Crystal; Symmetry; System; Functional; Remark; Result; measured
AlAs3In5P2Sb; P1, triclinic; -; PBE; -; energy of formation -0.24 eV/atom; -
GeO8Ti3; C2/m, monoclinic; neutral Ge vacancy, supercell of 48 atoms; LDA; -; "calculated widest gap near the Fermi level 1.760 eV; calculated gap between filled and empty levels 0.000 eV"; -
HfSeTe; P3m1, trigonal; sheet, 4-layer slab; LDA; -; density of states within about 0.2 eV of the Fermi level 0.228 states/eV per atom; -
quartz-type GeO2(0001) surface; -; 9.4-Å-thick slab; HSE06@PBE; -; ionization energy 9.51 eV; -
Ba4NbO12Sn2Ti; I4/mmm, tetragonal; -; r²SCAN; -; density of states within about 0.4 eV of the Fermi level 0.106 states/eV per atom; -
MgTe2Zn(11-20) surface; R3m, rhombohedral; 4.4-Å-thick slab; PBE; -; electron affinity 2.59 eV; -
Al4AsP2Sb; Cm, monoclinic; -; PET-OMAD-S+D3(BJ) (machine-learned potential); -; lowest optical phonon at the zone centre (negative if imaginary) 57.27 cm⁻¹; -
Hf4S10Zr; -; sheet; HSE06; -; electron affinity 4.93 eV; -
MoS6W2; -; sheet; HSE06@PBE; -; "calculated widest gap near the Fermi level 2.261 eV; calculated gap between filled and empty levels 2.261 eV"; -
Ta3Ga2; P4/mbm; -; PBE; doubtful: it includes the strain energy of another functional's geometry; energy of formation -0.27 eV/atom; -
C40 NbSi2; P6422; (0001) surface, 6.6 Å film; PBEsol; -; work function 4.14 eV; NbSi2 (P6222): work function 4.18 eV (298 K)
Sr2GaSbO6; I4/m; (100) surface, 11.0 Å film; PBE0; -; ionization energy 7.41 eV; -
M'-type O4TaY(010) surface; -; 5.4-Å-thick slab; PBEsol; -; electron affinity 3.05 eV; -
HfN3NbZr(110) surface; I4mm, tetragonal; 6.7-Å-thick slab; r²SCAN; -; density of states within about 0.2 eV of the Fermi level 0.448 states/eV per atom; -
MoO4W; -; sheet; revPBE; -; ionization energy 6.42 eV; -
Al3N2P; Imm2, orthorhombic; -; MACE-MPA-0+D3(BJ) (machine-learned potential); -; "shear modulus (Hill average) 73.13 GPa; Young's modulus (Hill average) 189.4 GPa; Poisson's ratio (Hill average) 0.295; Vickers hardness (empirical estimate) 11.04 GPa; longitudinal speed of sound in a polycrystal 9.146 km/s; transverse speed of sound in a polycrystal 4.935 km/s"; -
Ba2O6SnZr; P4/mmm, tetragonal; -; LDA; -; volume 14.1 Å³/atom; -
GePt2Si; -; (100) film, t_film ≈ 8 Å, surface ∥ parent {110}_tet, Ti replacing the outermost Ge; PBE; -; work function 4.57 eV; -
O6Si2Ti; C222, orthorhombic; neutral Ti vacancy, supercell of 36 atoms; HSEsol; -; "calculated gap between filled and empty levels 2.445 eV; net spin moment of the cell 4 μB; largest spin moment on one atom 0.746 μB"; -
Hf3SSe3Te4Zr; Cm, monoclinic; -; PBE+D3(BJ); -; energy of formation -1.12 eV/atom; -
C6Ta5Zr; P-3m1, trigonal; N dopant on a C site (site 1 of 3), 1 in every 24 substituted; r²SCAN; doubtful: it includes the strain energy of another functional's geometry; substitution energy -1.42 eV; -
CdZnNb2O7; C2; -; PBE0; -; calculated band gap 5.55 eV; -
WMo3S5Se3; Cm; Re substituting for Mo (site 1 of 3), 1 in 6; PBE+D3(BJ); -; "lattice constant a 25.27 Å; lattice constant b 3.182 Å; lattice constant c 5.508 Å; mean distance from the doped site to its 6 nearest neighbours 2.458 Å; change in volume per atom -1.106 %"; -
Sc3AlN4; C2/m; -; PBE; -; "shear modulus (Hill average) 146.0 GPa; Young's modulus (Hill average) 353.9 GPa; Poisson's ratio (Hill average) 0.212; longitudinal speed of sound in a polycrystal 9.759 km/s; transverse speed of sound in a polycrystal 5.899 km/s; elastic Debye temperature 878.9 K"; -